DFT results

low-density a-InGaZnO4 (ρ = 5.24 g/cm³), O atom (bonded to 3 Ga at 1.85 to 1.91 Å), melt-quench model no. 1, without defects by r2SCAN with semicore states (remark: such values missed their lab check; a learned potential made the glass) => C_Q(¹⁷O) 5.00 MHz